Calculated properties

PBE0-D3(BJ)/SMD//B3LYP-D4 gives the aqueous cleavage of the Ge-Si bond of Ge(OH)-Si at a corner of a ten-atom cage cut from silicon and capped with H, as on a (111) face, with Si elsewhere (a cluster model of SiGe) by water (direct mechanism in pure water, no adduct, 3 extra explicit H2O) (remark: this method missed its lab check) a reactant-complex free energy at 25 °C, referenced to the free reactants of 8.6 kJ/mol, a Gibbs energy of activation Δ‡G at 25 °C referenced to the separated reactants (Ge–O bond making, Ge–Si bond breaking, hydrogen transfer) of 147.1 kJ/mol and a product-complex free energy at 25 °C, referenced to the free reactants of 32.9 kJ/mol. ωB97M-V/C-PCM//B3LYP-D4 predicts that the aqueous cleavage of the Hf-O bond of Hf(OH)3-OY(OH)2(H2O) (a cluster model of doped or mixed HfO2) by F⁻ (3 further explicit waters, etchant at 1 mol/L, a path on which the metal first binds the new group) (remark: this method missed its lab check; includes the metal's uptake of water; the metal may hold too few waters; forms with a further bridge, which can be much lower, were left out) has a reactant-complex free energy at 25 °C, referenced to the free reactants of -132.5 kJ/mol, a relative Gibbs energy of TS1 (Hf-F formation, 25 °C, separated reactants taken as zero) of -101.7 kJ/mol, a Gibbs free energy of the intermediate (bond intact, new non-water ligand on the metal) relative to the separated reactants at 25 °C of -169.4 kJ/mol, a Gibbs energy of the Hf–O cleavage transition state (TS2) at 25 °C measured from the reactants at infinite separation of -119.3 kJ/mol and a product-complex free energy at 25 °C, referenced to the free reactants of -146.6 kJ/mol.